[DFT-r2SCAN] VFe5Al4 (P4/mmm): average Bader volume per V atom = 8.8 Å^3, average Bader volume per Fe atom = 16.4 Å^3, average Bader volume per Al atom = 8.3 Å^3
[r2SCAN+U] Rb₃Sr₂PuO₆ (C2/m, monoclinic): average Bader volume per Rb atom = 24.6 Å^3, average Bader volume per Sr atom = 17.4 Å^3, average Bader volume per Pu atom = 15.2 Å^3, average Bader volume per O atom = 16.6 Å^3
[DFT-r2SCAN] Eu2MgH6 (P-3m1): average Bader volume per Eu atom = 19.1 Å^3, average Bader volume per Mg atom = 5.6 Å^3, average Bader volume per H atom = 9.7 Å^3
[r2SCAN+U] Mn₅Si₂O₁₀ (P2₁/c, monoclinic): average Bader volume per Mn atom = 9.5 Å^3, average Bader volume per Si atom = 2.8 Å^3, average Bader volume per O atom = 13.9 Å^3
[DFT-r2SCAN] TaNb₅W₄ (P4/mmm, tetragonal): average Bader volume per Ta atom = 18.4 Å^3, average Bader volume per Nb atom = 14.8 Å^3, average Bader volume per W atom = 19.4 Å^3
[r2SCAN+rVV10] La3AuO (Pnma): average Bader volume per La atom = 25.5 Å^3, average Bader volume per Au atom = 35.3 Å^3, average Bader volume per O atom = 13.6 Å^3
[r2SCAN+rVV10] ScSbTe (Pnma, orthorhombic): average Bader volume per Sc atom = 12.2 Å^3, average Bader volume per Sb atom = 28.6 Å^3, average Bader volume per Te atom = 34.8 Å^3
[DFT-r2SCAN] La₂Ga₃Al₂ (Cmcm, orthorhombic): average Bader volume per La atom = 23.8 Å^3, average Bader volume per Ga atom = 25.2 Å^3, average Bader volume per Al atom = 17.6 Å^3
[DFT-r2SCAN] Ca₂RhAuN (P4/mmm, tetragonal): average Bader volume per Ca atom = 13.0 Å^3, average Bader volume per Rh atom = 22.8 Å^3, average Bader volume per Au atom = 33.0 Å^3, average Bader volume per N atom = 12.7 Å^3
[DFT-r2SCAN] CoPd₂Se₄ (Imma, orthorhombic): average Bader volume per Co atom = 10.4 Å^3, average Bader volume per Pd atom = 18.8 Å^3, average Bader volume per Se atom = 22.1 Å^3
[r2SCAN+U+rVV10] CsRbFeCl₄ (P1̄, triclinic): average Bader volume per Cs atom = 38.5 Å^3, average Bader volume per Rb atom = 27.3 Å^3, average Bader volume per Fe atom = 13.1 Å^3, average Bader volume per Cl atom = 34.4 Å^3
[DFT-r2SCAN] Sc₄Nb₂C₃Bi₃ (C2/c, monoclinic): average Bader volume per Sc atom = 10.8 Å^3, average Bader volume per Nb atom = 15.3 Å^3, average Bader volume per C atom = 15.9 Å^3, average Bader volume per Bi atom = 31.2 Å^3
[DFT-r2SCAN] VMnB4 (P6/mmm): average Bader volume per V atom = 8.0 Å^3, average Bader volume per Mn atom = 8.4 Å^3, average Bader volume per B atom = 7.6 Å^3
[DFT-r2SCAN] MoMnAlC (P3̄m1, trigonal): average Bader volume per Mo atom = 15.8 Å^3, average Bader volume per Mn atom = 11.4 Å^3, average Bader volume per Al atom = 12.7 Å^3, average Bader volume per C atom = 9.2 Å^3
[DFT-r2SCAN] Sr₂Mg₆Al₃ (P6̄2m, hexagonal): average Bader volume per Sr atom = 22.5 Å^3, average Bader volume per Mg atom = 14.5 Å^3, average Bader volume per Al atom = 55.3 Å^3
[DFT-r2SCAN] Li₄RhH₅ (I4/mmm, tetragonal): average Bader volume per Li atom = 3.4 Å^3, average Bader volume per Rh atom = 21.5 Å^3, average Bader volume per H atom = 9.5 Å^3